Calculated properties

* orthorhombic ordered Hf0.5Ti0.5VO4 (C222): PBE (remark: doubtful: it includes the strain energy of another functional's geometry) energy of mixing from TiVO4 and HfVO4 in the I-4m2 structure -0.124 meV/atom